CaCrO3 (Pnma) by r2SCAN+U -> density 4.44 g/cm³, energy above competing phases 46 meV/atom
LaAc4Pt4 (No. 12) by r²SCAN -> density 10.34 g/cm³, energy above competing phases 9 meV/atom, cohesive energy 5.69 eV/atom, states at Fermi level 0.55 per eV per atom
FePd7 (I4/mmm) by r²SCAN -> density 11.34 g/cm³, energy above competing phases 5 meV/atom, cohesive energy 4.28 eV/atom
2H-AgAlO2 by r²SCAN -> density 6.28 g/cm³, energy above competing phases -59 meV/atom